According to r2SCAN meta-GGA, In substituting for Si in Fe2GaSi [P4/mmm] (1 in 8) (remark: doubtful: the cells may be in different spin or electronic states, so their differences needn't come from the stated change) has a density of states within about 0.4 eV of the Fermi level of 0.576 states/eV per atom, a spin polarisation near the Fermi level of -31.28 %, a net spin moment of the cell of 4.007 μB and a largest spin moment on one atom of 1.420 μB.

According to MACE-MPA-0 (machine-learned potential), a neutral v_O center (5-fold site) in GdAlO3 [Imma] (40-atom cell, μi = μi(pure element)) has a formation energy of 6.18 eV.

According to r2SCAN meta-GGA, a Cu_Co center in TaRhCo4 [F-43m] (substituted fraction x = 1/16) has a lattice constant a of 6.660 Å, a mean distance from the doped site to its 6 nearest neighbours of 2.379 Å and a change in volume per atom of 0.059 %.

At the r2SCAN meta-GGA level, the (100) surface of NbFeNi2 [I4/mmm] (7.2 Å slab) (remark: doubtful: it includes the strain energy of another functional's geometry) shows a surface energy of 2.52 J/m².

According to HSE06 hybrid DFT, a Fe_Ga center (site 2 of 2) in Sc3Ga2Al3N8 [P3m1] (substituted fraction x = 1/6) has a calculated widest gap near the Fermi level of 3.153 eV, a calculated gap between filled and empty levels of 3.153 eV, a net spin moment of the cell of 5 μB and a largest spin moment on one atom of 3.936 μB.

At the DFT (PBEsol) level, Sn2Si3GeSe12 [P1] shows a hole mass (harmonic mean over directions) of 0.736 m_e and an energy of mixing from SnGe2Se6 and SnSi2Se6 in the C2/c structure of -0.373 meV/atom.

According to HSE06 hybrid DFT, a neutral Te_Hg center in ordered HgS0.5Te0.5 [I-42d] (32 atoms per supercell) has a calculated gap between filled and empty levels of 0.000 eV and a largest spin moment on one atom of 0.000 μB.

According to DFT (PBEsol), a Fe_Ge center in ilmenite-type ZnGeO3 [R-3] (substituted fraction x = 1/8) has a net spin moment of the cell of 1.999 μB and a largest spin moment on one atom of 1.673 μB.

According to r2SCAN+D4, Si substituting for C in KAgCO3 [Ibca] (1 in 4) has a calculated widest gap near the Fermi level of 2.497 eV and a calculated gap between filled and empty levels of 2.497 eV.

According to DD-r2SCANH, a Te_V center in Ca3V2O8 [C2/m] (substituted fraction x = 1/8) has a calculated gap between filled and empty levels of 3.438 eV, a net spin moment of the cell of 1 μB and a largest spin moment on one atom of 0.346 μB.

At the HSE06 hybrid DFT level, a Bi_Sb center (8-fold site) in BaCaZnSb2 [Cmc2_1] (substituted fraction x = 1/12) shows a substitution energy of 0.41 eV.

At the r2SCAN+D3(BJ) level, W2V2S5Se3 [P3m1] shows a density of states within about 0.4 eV of the Fermi level of 0.168 states/eV per atom, a spin polarisation near the Fermi level of -43.18 % and a largest spin moment on one atom of 0.974 μB.

At the DFT (PBEsol) level, SnAs4S7 [Cm] shows a formation energy of -0.14 eV per atom.

According to HSE06 hybrid DFT, a W_Nb center in NbAu [Cmme] (substituted fraction x = 1/16) has a density of states within about 0.4 eV of the Fermi level of 0.510 states/eV per atom.

According to HSE06 hybrid DFT, the (101) surface of Fe2PtPdNi2 [P4/mmm] (5.1 Å film) has a work function of 4.32 eV.

According to HISS, the (11-20) surface of Al4NP3 [R3m] (7.4 Å film) has a calculated band gap of 2.65 eV.